Simulation summary

We ran r²SCAN+rVV10 on Hg2CdTe3 (Cc) and found that its density is 7.14 g/cm3, its formation energy with respect to competing phases is 4 meV per atom and its cohesive energy (E_coh) is 1.98 eV/atom.
When Nb3AlC2 (P63/mmc) is calculated with r²SCAN, the density is 6.79 g/cm3, the formation energy with respect to competing phases is 12 meV per atom, the cohesive energy (E_coh) is 6.99 eV/atom and the DOS at the Fermi level is 0.24 per eV per atom.
When ZrFeP (Pnma) (no spin) is calculated with r²SCAN, the density is 7.14 g/cm3, the cohesive energy (E_coh) is 5.54 eV/atom and the DOS at the Fermi level is 0.736 per eV per atom.
In experiments on ZrSiSe (P4/nmm), the density is 5.98 g/cm³ (tetragonal, X-ray density). We ran r²SCAN on ZrSiSe (P4/nmm) and found that its density is 5.84 g/cm3, its cohesive energy (E_coh) is 5.50 eV/atom and its DOS at the Fermi level is 0.076 per eV per atom.
When Mo3P (I-42m) is measured, the density is 9.14 g/cm³ (tetragonal). When Mo3P (I-42m) is calculated with r²SCAN, the density is 9.16 g/cm3, the cohesive energy (E_coh) is 5.43 eV/atom and the DOS at the Fermi level is 0.705 per eV per atom.
We ran r²SCAN on LaYO2(O2) (Cm) and found that its density is 5.71 g/cm3, its formation energy with respect to competing phases is 28 meV per atom and its cohesive energy (E_coh) is 6.39 eV/atom.
When Mn3OF5 (C2/m) is calculated with r²SCAN+U, the density is 4.08 g/cm3 and the formation energy with respect to competing phases is 21 meV per atom.
When Ni7Ge3 (C2/m) is calculated with r²SCAN, the density is 9.22 g/cm3, the formation energy with respect to competing phases is 39 meV per atom, the cohesive energy (E_coh) is 4.62 eV/atom and the DOS at the Fermi level is 0.49 per eV per atom.
We ran r²SCAN on AgSn2P (R-3m) and found that its density is 6.99 g/cm3, its formation energy with respect to competing phases is 125 meV per atom, its cohesive energy (E_coh) is 3.10 eV/atom and its DOS at the Fermi level is 0.32 per eV per atom.
We ran vdW-DF3-opt2 on Ta2NbSe2S4 (Cm) and found that its density is 6.79 g/cm3, its formation energy with respect to competing phases is 24 meV per atom and its DOS at the Fermi level is 0.85 per eV per atom.
We ran r²SCAN on PbCu7Sb8F48 (Fm-3m) and found that its density is 3.83 g/cm3, its formation energy with respect to competing phases is 92 meV per atom, its cohesive energy (E_coh) is 3.64 eV/atom and its DOS at the Fermi level is 0.06 per eV per atom.
Experiment gives CdCrO4 (Cmcm) a density of 4.42 g/cm³. When alpha-CdCrO4 is calculated with r²SCAN, the density is 4.42 g/cm3, the formation energy with respect to competing phases is -109 meV per atom and the cohesive energy (E_coh) is 4.34 eV/atom.
When Ba4LuAu7F32 (P1) is calculated with r²SCAN, the density is 6.17 g/cm3, the formation energy with respect to competing phases is 34 meV per atom and the cohesive energy (E_coh) is 3.82 eV/atom.
When SmMn6Ge6 (P6/mmm) is calculated with r²SCAN, the density is 7.92 g/cm3, the formation energy with respect to competing phases is 65 meV per atom and the DOS at the Fermi level is 0.29 per eV per atom.
We ran r²SCAN on GaHf27Zr26N54 (P-1) and found that its density is 10.44 g/cm3, its formation energy with respect to competing phases is 67 meV per atom, its cohesive energy (E_coh) is 7.26 eV/atom and its DOS at the Fermi level is 0.30 per eV per atom.
When Mg3BeS4 (I-42m) is calculated with r²SCAN, the density is 2.15 g/cm3, the formation energy with respect to competing phases is 60 meV per atom and the cohesive energy (E_coh) is 4.09 eV/atom.
When CoPt3 (Pm-3m) is calculated with r²SCAN+rVV10, the density is 18.66 g/cm3, the formation energy with respect to competing phases is -2 meV per atom, the cohesive energy (E_coh) is 5.97 eV/atom and the DOS at the Fermi level is 0.79 per eV per atom.
We ran r²SCAN+rVV10 on Ba2Cu2S3 (C2/m) and found that its density is 4.65 g/cm3, its formation energy with respect to competing phases is 83 meV per atom and its cohesive energy (E_coh) is 4.57 eV/atom.
We ran r²SCAN+rVV10 on Sc2CuAu (P4/mmm) and found that its density is 8.06 g/cm3, its cohesive energy (E_coh) is 4.65 eV/atom and its DOS at the Fermi level is 0.648 per eV per atom.
We ran r²SCAN+rVV10 on Y3ThBi4 (Cmmm) and found that its density is 8.71 g/cm3, its formation energy with respect to competing phases is 2 meV per atom, its cohesive energy (E_coh) is 4.75 eV/atom and its DOS at the Fermi level is 0.29 per eV per atom.
When Hf2Ta3Si4 (Pnma) is calculated with r²SCAN, the density is 11.49 g/cm3, the formation energy with respect to competing phases is 10 meV per atom, the cohesive energy (E_coh) is 6.94 eV/atom and the DOS at the Fermi level is 0.33 per eV per atom.
We ran r²SCAN+U on Tm3CrO6 (R-3) and found that its density is 8.49 g/cm3 and its formation energy with respect to competing phases is 16 meV per atom.
We ran r²SCAN+U on schafarzikite-type NiSb2O4 and found that its density is 5.75 g/cm3 and its formation energy with respect to competing phases is -28 meV per atom.
When Mg3Ni2Ga (Fd-3m) is calculated with r²SCAN, the density is 4.65 g/cm3, the formation energy with respect to competing phases is -38 meV per atom, the cohesive energy (E_coh) is 3.18 eV/atom and the DOS at the Fermi level is 0.42 per eV per atom.